Calculated properties

Crystal  System  Functional  Remark  Result
hydroxylated monoclinic-phase ZrO2(-111) at 4.5 bridging OH per nm²  reaction O-H* + Zr(NEt2)4 → O-Zr(NEt2)3* + HNEt2 (first ligand exchange), slab area 1.33 nm² per cell  RPBE//r2SCAN+rVV10  r2SCAN+rVV10 missed its lab check on barriers; a barrierless path may exist; includes a rearrangement after desorption  largest energy rise from any state to any later state along the reaction coordinate, including product desorption 1.56 eV
fluorinated monoclinic HfO2(-111), with 18.3 F per nm²  ligand transfer F* + SiH4 → H* + SiH3F, which hands H to a top Hf atom (originally bonded to 5 F and 3 O), 1.31 nm² cell  ωB97M-V//r2SCAN+rVV10  r2SCAN+rVV10 missed its lab check on barriers; the product has a lower form; the starting site has a lower form; the surface is metastable, as it has a lower form  maximum energy climb along the path through desorption, from any state to a later one 1.31 eV
Co(0001) with 1.2×10¹⁴ cm⁻² F adsorbed on the terrace  etch step *Co + *F → CoF(g) (the Co is an adatom, and takes F from the terrace), 0.84 nm^2 surface supercell  RPBE//r2SCAN+rVV10  not checked against measurements; the open-shell product is less sure  maximum energy climb along the path through desorption, from any state to a later one 2.77 eV
fluorinated α-Al2O3(0001), with 15.3 F per nm²  ligand transfer F* + CH3COCl → Cl* + CH3COF, which hands Cl to a top Al atom (originally bonded to 3 O and 3 F), 1.37 nm² cell  rev-vdW-DF2//r2SCAN+rVV10  r2SCAN+rVV10 missed its lab check on barriers; a higher saddle may lie on the way; a surface atom is also pulled from its site; the product has a lower form; the products lie above the transition state; the saddle covers only part of the step  maximum energy climb along the path through desorption, from any state to a later one 2.64 eV
α-AlF3(01-12) at its fivefold-coordinated site  ligand transfer F* + CCl4 → Cl* + CFCl3, which hands Cl to a top Al atom (originally bonded to 5 F), 1.92 nm^2 surface supercell  rev-vdW-DF2//r2SCAN+rVV10  r2SCAN+rVV10 missed its lab check on barriers; the ligand ends on another atom; the saddle may be that of another motion  maximum energy climb along the path through desorption, from any state to a later one 0.69 eV
boron diffusion from below toward the Rh(100) surface  areal density 1.7 B atoms/nm², from the strongest binding site no more than 2.15 Å below the surface to the strongest one on it  rev-vdW-DF2  not checked against measurements  overall energy barrier without zero-point correction 0.23 eV; zero-point energy correction to the barrier -0.05 eV; pre-exponential factor k0 of the rate coefficient at 300 °C 1.7e+13 s⁻¹
α-cristobalite SiO2(101) slab with 4.9 single Si–OH groups per square nanometer of surface  reaction O-Al(OMe)2* + H2O → O-Al(OH)(OMe)* + MeOH (co-reactant's ligand exchange; following O-H* + Al(OMe)3 → O-Al(OMe)2* + MeOH; the grafted Al is bonded to one O and one OH of the surface), slab area 1.63 nm² per cell  RPBE//r2SCAN+rVV10  r2SCAN+rVV10 missed its lab check on barriers; the path ends above the lowest product, and the step's own rise may be far lower  largest energy rise from any state to any later state along the reaction coordinate, including product desorption 1.28 eV
inward diffusion of O at the stepped Ir(211) surface  the most weakly bound atom of an adsorbed layer of 5.5 O atoms/nm² (4 per cell), with the others left on the surface, from its most stable site on the surface to that up to 2.15 Å deep  rev-vdW-DF2  not checked against measurements; the highest saddle may be that of a move along the surface; the saddle leads to a state with a displaced host atom  overall energy barrier without zero-point correction 2.15 eV
near-surface diffusion of F deeper into Ni/Si-terminated NiSi(010)  b shortest, c longest axis, 1.7 F atoms/nm², from the most stable site on top to the most stable one up to 2.15 Å below the surface  r2SCAN+rVV10 on rescaled rev-vdW-DF2 geometries  not checked against measurements; the saddle leads to a state with a displaced host atom  overall energy barrier without zero-point correction 4.10 eV
Ru(10-10) with 1.1×10¹⁴ cm⁻² Br adsorbed on the terrace  etch step *Ru + *Br → RuBr(g) (the Ru is an adatom, and takes Br from the terrace), 0.92 nm^2 surface supercell  r2SCAN+rVV10  not checked against measurements; another form of the site takes a further ligand with no barrier; its electronic state is in doubt; r2SCAN+rVV10's magnetism here may be an artefact; the open-shell product is less sure  maximum energy climb along the path through desorption, from any state to a later one 6.44 eV
hydrogen ingress at the (111) face of palladium  initial state: most stable subsurface site down to 2.15 Å, final state: most stable site 2.15–4.3 Å deep, moving atom: the most weakly adsorbed of 9 H per cell (15.1 nm⁻²), others remain adsorbed  rev-vdW-DF2  not checked against measurements  overall energy barrier without zero-point correction 0.19 eV; zero-point energy correction to the barrier 0.09 eV; pre-exponential factor k0 of the rate coefficient at 300 °C 3.9e+12 s⁻¹
fluorinated wurtzite ZnO(0001), with 5.6 bridging F per nm²  etch step *ZnF2 + *O + HF(g) + HF(g) → *ZnF2-F + *O-H + HF(g), where F is shared with Zn and Zn (HF splitting its H-F bond over ZnF2 and O, with a second HF as the proton's relay), 1.08 nm² cell  HSE06-D3(BJ)//r2SCAN+rVV10  not checked against measurements; a barrierless path may exist; a higher saddle may lie on the way; other bonds change too; the polar slab has an unscreened field; the saddle covers only a later part of the step  overall activation barrier including desorption (largest uphill energy difference from any state to a later one) 1.05 eV
fluorine diffusion from below toward the W(110) surface  6 F adatoms per cell (10.5 nm⁻²), the most weakly bound one resurfacing from its preferred site at most 2.15 Å deep to its preferred surface site while the rest remain adsorbed  rev-vdW-DF2  not checked against measurements; the saddle leads to a state with another adatom moved  overall energy barrier without zero-point correction 0.12 eV; zero-point energy correction to the barrier -0.02 eV; pre-exponential factor k0 of the rate coefficient at 300 °C 5.9e+12 s⁻¹
O penetration into γ-TiAl through its Al-terminated (110) surface  indices of the four-atom cell, the most weakly bound atom of an adsorbed layer of 10.2 O atoms/nm² (7 per cell), with the others left on the surface, from its most stable site up to 2.15 Å deep to that 2.15 to 5 Å deep  RPBE on rescaled rev-vdW-DF2 geometries  not checked against measurements; metastable, as a structure with another adatom moved lies lower  overall energy barrier without zero-point correction 1.34 eV
inward O diffusion at the tetragonal MoSi2(110) surface with Mo/Si termination  1.9 × 10¹⁴ O atoms/cm², from the preferred adsorption site to the preferred site up to 2.15 Å below the surface  RPBE on rescaled rev-vdW-DF2 geometries  not checked against measurements  overall energy barrier without zero-point correction 2.45 eV